* cubic SnLu3C (Pm-3m), DFT-r2SCAN optimised crystal structure: r2SCAN + Boltzmann transport with a constant mean free path (remark: not checked against measurements) transverse Lorentz-force magnetoresistance Δρ/ρ (mean over three axes, B × MFP = 100 T nm) 0.42 %, transverse Lorentz-force magnetoresistance Δρ/ρ (mean over three axes, B × MFP = 1000 T nm) 16 %, orbital LMR at B × MFP = 100 T nm (mean of three axes) 0.062 %, orbital LMR at B × MFP = 1000 T nm (mean of three axes) 2.1 %
* tetragonal Ru2SrP2 (I4/mmm), DFT-r2SCAN optimised crystal structure: PBEsol + Boltzmann transport with a constant mean free path (remark: not checked against measurements) transverse Lorentz-force magnetoresistance Δρ/ρ (mean over three axes, B × MFP = 100 T nm) 0.36 %, transverse Lorentz-force magnetoresistance Δρ/ρ (mean over three axes, B × MFP = 1000 T nm) 16 %, orbital LMR at B × MFP = 100 T nm (mean of three axes) 0.058 %, orbital LMR at B × MFP = 1000 T nm (mean of three axes) 1.7 %
* hexagonal Tl3Lu5 (P6_3/mcm), DFT-r2SCAN optimised crystal structure: LAK + Boltzmann transport with a constant mean free path (remark: not checked against measurements) transverse Lorentz-force magnetoresistance Δρ/ρ (mean over three axes, B × MFP = 100 T nm) 4.9 %, transverse Lorentz-force magnetoresistance Δρ/ρ (mean over three axes, B × MFP = 1000 T nm) 110 %, orbital LMR at B × MFP = 100 T nm (mean of three axes) 2.0 %, orbital LMR at B × MFP = 1000 T nm (mean of three axes) 30 %
* monoclinic AuLa2P2O (C2/m), r2SCAN-relaxed structure, b < c < a: r2SCAN + Boltzmann transport with a constant mean free path (remark: not checked against measurements; its Fermi surface is small, so slight doping could change this greatly; it has a gap, or nearly one, in some functional, so may be no metal) transverse Lorentz-force magnetoresistance Δρ/ρ (mean over three axes, B × MFP = 100 T nm) 5.0 %, transverse Lorentz-force magnetoresistance Δρ/ρ (mean over three axes, B × MFP = 1000 T nm) 250 %, orbital LMR at B × MFP = 100 T nm (mean of three axes) 0.51 %, orbital LMR at B × MFP = 1000 T nm (mean of three axes) 3.4 %
* tetragonal BiBa2 (I4/mmm), DFT-r2SCAN optimised crystal structure: r2SCAN + Boltzmann transport with a constant mean free path (remark: not checked against measurements; without dispersion, so weakly bound layers or chains may lie too far apart) transverse Lorentz-force magnetoresistance Δρ/ρ (mean over three axes, B × MFP = 100 T nm) 4.9 %, transverse Lorentz-force magnetoresistance Δρ/ρ (mean over three axes, B × MFP = 1000 T nm) 110 %, orbital LMR at B × MFP = 100 T nm (mean of three axes) 2.8 %, orbital LMR at B × MFP = 1000 T nm (mean of three axes) 31 %
* CaBe2Ge2-type Pt2SrAs2, DFT-r2SCAN optimised crystal structure: HSE06 + Boltzmann transport with a constant mean free path (remark: not checked against measurements) transverse Lorentz-force magnetoresistance Δρ/ρ (mean over three axes, B × MFP = 100 T nm) 2.3 %, transverse Lorentz-force magnetoresistance Δρ/ρ (mean over three axes, B × MFP = 1000 T nm) 51 %, orbital LMR at B × MFP = 100 T nm (mean of three axes) 1.2 %, orbital LMR at B × MFP = 1000 T nm (mean of three axes) 15 %
* SrCd2 (Imma), r2SCAN structure, axes a < b < c: LAK + Boltzmann transport with a constant mean free path (remark: not checked against measurements) transverse Lorentz-force magnetoresistance Δρ/ρ (mean over three axes, B × MFP = 100 T nm) 3.1 %, transverse Lorentz-force magnetoresistance Δρ/ρ (mean over three axes, B × MFP = 1000 T nm) 69 %, orbital LMR at B × MFP = 100 T nm (mean of three axes) 1.7 %, orbital LMR at B × MFP = 1000 T nm (mean of three axes) 26 %
* cubic PdBaSi (P2_13), DFT-r2SCAN optimised crystal structure: PBEsol + Boltzmann transport with a constant mean free path (remark: not checked against measurements) transverse Lorentz-force magnetoresistance Δρ/ρ (mean over three axes, B × MFP = 100 T nm) 0.98 %, transverse Lorentz-force magnetoresistance Δρ/ρ (mean over three axes, B × MFP = 1000 T nm) 51 %, orbital LMR at B × MFP = 100 T nm (mean of three axes) 0.42 %, orbital LMR at B × MFP = 1000 T nm (mean of three axes) 15 %
* tetragonal Ru2LuSi2 (I4/mmm), DFT-r2SCAN optimised crystal structure: HSE06 + Boltzmann transport with a constant mean free path (remark: not checked against measurements) transverse Lorentz-force magnetoresistance Δρ/ρ (mean over three axes, B × MFP = 100 T nm) 0.37 %, transverse Lorentz-force magnetoresistance Δρ/ρ (mean over three axes, B × MFP = 1000 T nm) 15 %, orbital LMR at B × MFP = 100 T nm (mean of three axes) 0.16 %, orbital LMR at B × MFP = 1000 T nm (mean of three axes) 7.6 %
* fluorite-type PtAl2 (Fm-3m), r2SCAN structure: PBEsol + Boltzmann transport with a constant mean free path (remark: not checked against measurements) transverse Lorentz-force magnetoresistance Δρ/ρ (mean over three axes, B × MFP = 100 T nm) 0.36 %, transverse Lorentz-force magnetoresistance Δρ/ρ (mean over three axes, B × MFP = 1000 T nm) 14 %, orbital LMR at B × MFP = 100 T nm (mean of three axes) 0.33 %, orbital LMR at B × MFP = 1000 T nm (mean of three axes) 9.6 %
* monoclinic Ir2BaSi2 (P2_1/c), r2SCAN-relaxed structure, b < c < a: PBEsol + Boltzmann transport with a constant mean free path (remark: not checked against measurements) transverse Lorentz-force magnetoresistance Δρ/ρ (mean over three axes, B × MFP = 100 T nm) 1.7 %, transverse Lorentz-force magnetoresistance Δρ/ρ (mean over three axes, B × MFP = 1000 T nm) 59 %, orbital LMR at B × MFP = 100 T nm (mean of three axes) 0.84 %, orbital LMR at B × MFP = 1000 T nm (mean of three axes) 18 %
* tetragonal PdLaSb2 (P4/nmm), DFT-r2SCAN optimised crystal structure: PBEsol + Boltzmann transport with a constant mean free path (remark: not checked against measurements; without dispersion, so weakly bound layers or chains may lie too far apart) transverse Lorentz-force magnetoresistance Δρ/ρ (mean over three axes, B × MFP = 100 T nm) 3.5 %, transverse Lorentz-force magnetoresistance Δρ/ρ (mean over three axes, B × MFP = 1000 T nm) 77 %, orbital LMR at B × MFP = 100 T nm (mean of three axes) 1.5 %, orbital LMR at B × MFP = 1000 T nm (mean of three axes) 21 %
* Re2C (P63/mmc), r2SCAN structure: PBEsol + Boltzmann transport with a constant mean free path (remark: not checked against measurements) transverse Lorentz-force magnetoresistance Δρ/ρ (mean over three axes, B × MFP = 100 T nm) 0.12 %, transverse Lorentz-force magnetoresistance Δρ/ρ (mean over three axes, B × MFP = 1000 T nm) 7.6 %, orbital LMR at B × MFP = 100 T nm (mean of three axes) 0.039 %, orbital LMR at B × MFP = 1000 T nm (mean of three axes) 2.5 %
* PdP3 (Im-3), r2SCAN structure: LAK + Boltzmann transport with a constant mean free path (remark: not checked against measurements) transverse Lorentz-force magnetoresistance Δρ/ρ (mean over three axes, B × MFP = 100 T nm) 3.3 %, transverse Lorentz-force magnetoresistance Δρ/ρ (mean over three axes, B × MFP = 1000 T nm) 73 %, orbital LMR at B × MFP = 100 T nm (mean of three axes) 2.0 %, orbital LMR at B × MFP = 1000 T nm (mean of three axes) 32 %
* alpha-ThSi2-type LaSi2, DFT-r2SCAN optimised crystal structure: r2SCAN + Boltzmann transport with a constant mean free path (remark: not checked against measurements) transverse Lorentz-force magnetoresistance Δρ/ρ (mean over three axes, B × MFP = 100 T nm) 2.1 %, transverse Lorentz-force magnetoresistance Δρ/ρ (mean over three axes, B × MFP = 1000 T nm) 41 %, orbital LMR at B × MFP = 100 T nm (mean of three axes) 1.3 %, orbital LMR at B × MFP = 1000 T nm (mean of three axes) 25 %
* C14 Be2Re, DFT-r2SCAN optimised crystal structure: r2SCAN + Boltzmann transport with a constant mean free path (remark: not checked against measurements) transverse Lorentz-force magnetoresistance Δρ/ρ (mean over three axes, B × MFP = 100 T nm) 1.2 %, transverse Lorentz-force magnetoresistance Δρ/ρ (mean over three axes, B × MFP = 1000 T nm) 38 %, orbital LMR at B × MFP = 100 T nm (mean of three axes) 0.61 %, orbital LMR at B × MFP = 1000 T nm (mean of three axes) 14 %
* tetragonal CdPt5As (P4/mmm), DFT-r2SCAN optimised crystal structure: r2SCAN + Boltzmann transport with a constant mean free path (remark: not checked against measurements) transverse Lorentz-force magnetoresistance Δρ/ρ (mean over three axes, B × MFP = 100 T nm) 1.9 %, transverse Lorentz-force magnetoresistance Δρ/ρ (mean over three axes, B × MFP = 1000 T nm) 38 %, orbital LMR at B × MFP = 100 T nm (mean of three axes) 0.75 %, orbital LMR at B × MFP = 1000 T nm (mean of three axes) 15 %
* NaCl-type YTe, DFT-r2SCAN optimised crystal structure: PBEsol + Boltzmann transport with a constant mean free path (remark: not checked against measurements; without dispersion, so weakly bound layers or chains may lie too far apart; the lattice has imaginary phonons at 295 K in one or more functionals) transverse Lorentz-force magnetoresistance Δρ/ρ (mean over three axes, B × MFP = 100 T nm) 0.87 %, transverse Lorentz-force magnetoresistance Δρ/ρ (mean over three axes, B × MFP = 1000 T nm) 14 %, orbital LMR at B × MFP = 100 T nm (mean of three axes) 0.50 %, orbital LMR at B × MFP = 1000 T nm (mean of three axes) 3.2 %
* tetragonal Cu4Zr3Si6 (I4/mmm), DFT-r2SCAN optimised crystal structure: r2SCAN + Boltzmann transport with a constant mean free path (remark: not checked against measurements) transverse Lorentz-force magnetoresistance Δρ/ρ (mean over three axes, B × MFP = 100 T nm) 3.5 %, transverse Lorentz-force magnetoresistance Δρ/ρ (mean over three axes, B × MFP = 1000 T nm) 82 %, orbital LMR at B × MFP = 100 T nm (mean of three axes) 1.6 %, orbital LMR at B × MFP = 1000 T nm (mean of three axes) 22 %
* hexagonal AlZr5Sb3 (P6_3/mcm), DFT-r2SCAN optimised crystal structure: PBEsol + Boltzmann transport with a constant mean free path (remark: not checked against measurements) transverse Lorentz-force magnetoresistance Δρ/ρ (mean over three axes, B × MFP = 100 T nm) 5.5 %, transverse Lorentz-force magnetoresistance Δρ/ρ (mean over three axes, B × MFP = 1000 T nm) 110 %, orbital LMR at B × MFP = 100 T nm (mean of three axes) 2.8 %, orbital LMR at B × MFP = 1000 T nm (mean of three axes) 28 %
* Hf3Al3C5 (P63/mmc), r2SCAN structure: r2SCAN + Boltzmann transport with a constant mean free path (remark: not checked against measurements) transverse Lorentz-force magnetoresistance Δρ/ρ (mean over three axes, B × MFP = 100 T nm) 0.75 %, transverse Lorentz-force magnetoresistance Δρ/ρ (mean over three axes, B × MFP = 1000 T nm) 46 %, orbital LMR at B × MFP = 100 T nm (mean of three axes) 0.016 %, orbital LMR at B × MFP = 1000 T nm (mean of three axes) 0.58 %
* hexagonal Al3Ga2Ba3 (P6_3/mmc), DFT-r2SCAN optimised crystal structure: HSE06 + Boltzmann transport with a constant mean free path (remark: not checked against measurements) transverse Lorentz-force magnetoresistance Δρ/ρ (mean over three axes, B × MFP = 100 T nm) 2.2 %, transverse Lorentz-force magnetoresistance Δρ/ρ (mean over three axes, B × MFP = 1000 T nm) 47 %, orbital LMR at B × MFP = 100 T nm (mean of three axes) 1.1 %, orbital LMR at B × MFP = 1000 T nm (mean of three axes) 15 %
* hexagonal AlZnY (P6_3/mmc), DFT-r2SCAN optimised crystal structure: r2SCAN + Boltzmann transport with a constant mean free path (remark: not checked against measurements) transverse Lorentz-force magnetoresistance Δρ/ρ (mean over three axes, B × MFP = 100 T nm) 2.8 %, transverse Lorentz-force magnetoresistance Δρ/ρ (mean over three axes, B × MFP = 1000 T nm) 62 %, orbital LMR at B × MFP = 100 T nm (mean of three axes) 1.3 %, orbital LMR at B × MFP = 1000 T nm (mean of three axes) 23 %
* lacunar spinel Nb4GaS8, DFT-r2SCAN optimised crystal structure: LAK + Boltzmann transport with a constant mean free path (remark: not checked against measurements) transverse Lorentz-force magnetoresistance Δρ/ρ (mean over three axes, B × MFP = 100 T nm) 0.82 %, transverse Lorentz-force magnetoresistance Δρ/ρ (mean over three axes, B × MFP = 1000 T nm) 30 %, orbital LMR at B × MFP = 100 T nm (mean of three axes) 0.14 %, orbital LMR at B × MFP = 1000 T nm (mean of three axes) 1.9 %
* antiperovskite AlY3C, DFT-r2SCAN optimised crystal structure: r2SCAN + Boltzmann transport with a constant mean free path (remark: not checked against measurements; its Fermi surface is small, so slight doping could change this greatly) transverse Lorentz-force magnetoresistance Δρ/ρ (mean over three axes, B × MFP = 100 T nm) 6.7 %, transverse Lorentz-force magnetoresistance Δρ/ρ (mean over three axes, B × MFP = 1000 T nm) 200 %, orbital LMR at B × MFP = 100 T nm (mean of three axes) 1.2 %, orbital LMR at B × MFP = 1000 T nm (mean of three axes) 9.9 %
* orthorhombic CuMg4Y (Cmmm), relaxed using the r2SCAN functional, c the shortest axis and b the longest: r2SCAN+SOC + Boltzmann transport with a constant mean free path (remark: not checked against measurements) transverse Lorentz-force magnetoresistance Δρ/ρ (mean over three axes, B × MFP = 100 T nm) 8.0 %, transverse Lorentz-force magnetoresistance Δρ/ρ (mean over three axes, B × MFP = 1000 T nm) 110 %, orbital LMR at B × MFP = 100 T nm (mean of three axes) 4.1 %, orbital LMR at B × MFP = 1000 T nm (mean of three axes) 38 %
* tetragonal AlIr5Mg2B2 (P4/mbm), DFT-r2SCAN optimised crystal structure: LAK + Boltzmann transport with a constant mean free path (remark: not checked against measurements) transverse Lorentz-force magnetoresistance Δρ/ρ (mean over three axes, B × MFP = 100 T nm) 5.0 %, transverse Lorentz-force magnetoresistance Δρ/ρ (mean over three axes, B × MFP = 1000 T nm) 100 %, orbital LMR at B × MFP = 100 T nm (mean of three axes) 2.8 %, orbital LMR at B × MFP = 1000 T nm (mean of three axes) 49 %
* ZrIr3B4 (P63/m), r2SCAN structure: HSE06 + Boltzmann transport with a constant mean free path (remark: not checked against measurements) transverse Lorentz-force magnetoresistance Δρ/ρ (mean over three axes, B × MFP = 100 T nm) 0.80 %, transverse Lorentz-force magnetoresistance Δρ/ρ (mean over three axes, B × MFP = 1000 T nm) 31 %, orbital LMR at B × MFP = 100 T nm (mean of three axes) 0.53 %, orbital LMR at B × MFP = 1000 T nm (mean of three axes) 19 %
* orthorhombic AlPt2 (Pmma), r2SCAN-relaxed structure, b < c < a: r2SCAN + Boltzmann transport with a constant mean free path (remark: not checked against measurements) transverse Lorentz-force magnetoresistance Δρ/ρ (mean over three axes, B × MFP = 100 T nm) 3.2 %, transverse Lorentz-force magnetoresistance Δρ/ρ (mean over three axes, B × MFP = 1000 T nm) 98 %, orbital LMR at B × MFP = 100 T nm (mean of three axes) 1.1 %, orbital LMR at B × MFP = 1000 T nm (mean of three axes) 16 %
* NaIrO3 (Cmcm), r2SCAN structure, axes a < c < b: LAK + Boltzmann transport with a constant mean free path (remark: not checked against measurements) transverse Lorentz-force magnetoresistance Δρ/ρ (mean over three axes, B × MFP = 100 T nm) 1.2 %, transverse Lorentz-force magnetoresistance Δρ/ρ (mean over three axes, B × MFP = 1000 T nm) 32 %, orbital LMR at B × MFP = 100 T nm (mean of three axes) 0.85 %, orbital LMR at B × MFP = 1000 T nm (mean of three axes) 18 %
* Nb3Rh (Pm-3n), r2SCAN structure: r2SCAN + Boltzmann transport with a constant mean free path (remark: not checked against measurements) transverse Lorentz-force magnetoresistance Δρ/ρ (mean over three axes, B × MFP = 100 T nm) 1.7 %, transverse Lorentz-force magnetoresistance Δρ/ρ (mean over three axes, B × MFP = 1000 T nm) 29 %, orbital LMR at B × MFP = 100 T nm (mean of three axes) 0.89 %, orbital LMR at B × MFP = 1000 T nm (mean of three axes) 7.7 %
* hexagonal Lu8Te (P-62m), DFT-r2SCAN optimised crystal structure: r2SCAN+SOC + Boltzmann transport with a constant mean free path (remark: not checked against measurements) transverse Lorentz-force magnetoresistance Δρ/ρ (mean over three axes, B × MFP = 100 T nm) 1.8 %, transverse Lorentz-force magnetoresistance Δρ/ρ (mean over three axes, B × MFP = 1000 T nm) 61 %, orbital LMR at B × MFP = 100 T nm (mean of three axes) 0.75 %, orbital LMR at B × MFP = 1000 T nm (mean of three axes) 20 %